The (0001) surface of Ba5O4F2 in P-3m1 was studied in r2SCAN+rVV10, where its ionisation energy equals 5.3 eV.
Within r2SCAN+rVV10, Co2NS4 in No. 29 is found to have a cell volume per atom of 14 Å3/atom.
CsRuIrAs2 in No. 119 was studied in DFT-r2SCAN, where its G equals 32 GPa and its Young's modulus of elasticity equals 81 GPa.
Hf4TaGe3 in No. 140 was studied in DFT-r2SCAN, where its mass density equals 12.61 g/cm³, its energy above the convex hull of competing phases equals 46 meV/atom, its cohesive energy (E_coh) equals 6.30 eV per atom and its density of states at the Fermi level equals 0.54 per eV per atom.
Within DFT-r2SCAN, LaGd in No. 194 is found to have a mass density of 6.85 g/cm³, a cohesive energy (E_coh) of 3.99 eV per atom and a density of states at the Fermi level of 1.00 per eV per atom.
Ag2HgSiTeSe3 in Cm was studied in derived from HSE06, and from the study of doping limits (r2SCAN+rVV10, against HSE06's band edges), where its energy span from the hole-doping limit to the electron-doping limit equals 0.38 eV.
Within DFT-HSE06, AlTaWO6 in No. 65 is found to have a computed band-gap energy of 0.6 eV.
ThB4O8 in No. 15 was studied in DFT-r2SCAN, where its r2SCAN full-QHA average linear CTE at 300 K equals 4.3 ppm/K and its r²SCAN fraction of the positive part of CTE(300 K) compensated by modes with γi < 0 equals 0.00 %.
Na3Bi(BO3)2 in No. 14 was studied in DFT-r2SCAN, where its G equals 29 GPa and its Young's modulus of elasticity equals 74 GPa.
Ti3Te2S4 in No. 166 was studied in r2SCAN+rVV10, where its cell volume per atom equals 22 Å3/atom.
Pt5AlSi in No. 123 was studied in DFT-r2SCAN, where its net magnetization equals 0.0 Bohr magnetons per atom.
Within DFT-r2SCAN, Ta4FeSiB2 in I4/mcm is found to have a bulk modulus of 253 GPa.
CsC9 in No. 191 was studied in DFT-r2SCAN, where its mass density equals 2.91 g/cm³, its energy above the convex hull of competing phases equals 3 meV/atom, its cohesive energy (E_coh) equals 6.99 eV per atom and its density of states at the Fermi level equals 0.20 per eV per atom.
Ag2BeSiTe4 in No. 82 was studied in DFT-r2SCAN, where its ΔEf equals -0.2 eV per atom.
CaBe2As2 in No. 62 was studied in DFT-HSE06, where its computed band-gap energy equals 1.1 eV.
Nb2WSi2 in No. 127 was studied in DFT-r2SCAN, where its cell volume per atom equals 15 Å3/atom.